Calculated properties

PET-OMat-S (machine-learned potential) predicts that Mg3Pd2Ag3 [P-62m, #189] (remark: without LO-TO splitting) has a highest phonon wavenumber at q = 0 (without LO–TO splitting) of 274 cm⁻¹.
DFT-PBEsol predicts that TiNbCN [C2/m] (remark: without LO-TO splitting) has a highest phonon wavenumber at q = 0 (without LO–TO splitting) of 680 cm⁻¹.
PET-OMat-S (machine-learned potential) gives Ti4Nb3Pt2 [P-3m1, #164] (remark: without LO-TO splitting) a highest phonon wavenumber at q = 0 (without LO–TO splitting) of 248 cm⁻¹.
PET-OMat-S (machine-learned potential) gives YZr5N6 [C2/m, #12] (remark: without LO-TO splitting) a highest phonon wavenumber at q = 0 (without LO–TO splitting) of 508 cm⁻¹.
SevenNet-0 (machine-learned potential) gives CoPt3Ni3 [Imm2, #44] (remark: without LO-TO splitting) a highest phonon wavenumber at q = 0 (without LO–TO splitting) of 233 cm⁻¹.
MACE-MPA-0 (machine-learned potential) predicts that In3Ga2PSb4 [R3m, #160] (remark: without LO-TO splitting) has a highest phonon wavenumber at q = 0 (without LO–TO splitting) of 293 cm⁻¹.
PET-MAD-S 1.6 (machine-learned potential) gives La2RuSi [R3m] (remark: without LO-TO splitting) a highest phonon wavenumber at q = 0 (without LO–TO splitting) of 325 cm⁻¹.
DFT-PBEsol gives Ti6MnP2 [P-62m, #189] (remark: without LO-TO splitting) a highest phonon wavenumber at q = 0 (without LO–TO splitting) of 356 cm⁻¹.
DFT-PBEsol gives Mn2CrCGe [I4/mcm] (remark: doubtful; without LO-TO splitting) a highest phonon wavenumber at q = 0 (without LO–TO splitting) of 739 cm⁻¹.
DFT-PBEsol predicts that TiCoSn [Pnma] (remark: without LO-TO splitting) has a highest phonon wavenumber at q = 0 (without LO–TO splitting) of 284 cm⁻¹.
PET-OMat-S (machine-learned potential) predicts that Ga4AlP5 [R3m, #160] (remark: without LO-TO splitting) has a highest phonon wavenumber at q = 0 (without LO–TO splitting) of 442 cm⁻¹.
PET-OMat-S (machine-learned potential) gives FePdNi3 [P-1, #2] (remark: without LO-TO splitting) a highest phonon wavenumber at q = 0 (without LO–TO splitting) of 281 cm⁻¹.